## trigonal Mn₂CaAs₂ (No. 164), for T = 300 K
r2SCAN meta-GGA results
lattice thermal conductivity along the a axis: 7.8 W m-1 K-1
κ_lat (b axis): 7.8 W m-1 K-1
c-axis lattice thermal conductivity: 5.4 W m-1 K-1